Calculated properties

Sn₂PbGeSe₂Te₂ (Pm, #6) was studied in r²SCAN+rVV10 (remark: doubtful: the cell and its end members may not have kept one structure), where its ΔE_mix vs. P21/m SnGeSeTe and P21/m SnPbSeTe equals 8.222 meV/atom.